HfTi5Sn4 (P4/m), +1.5% biaxial strain in the (001) plane, other dimensions held
functional: MACE-MPA-0 (machine-learned potential)
energy difference ΔE with respect to the unstrained lattice: 6.872 meV/atom
mean in-plane stress σ_∥ (positive = tensile): 3.526 GPa

H2Pb2O3 (P-3m1)
functional: MS-B86bl
remark: doubtful: it includes the strain energy of another functional's geometry
E_f: -0.8 eV per atom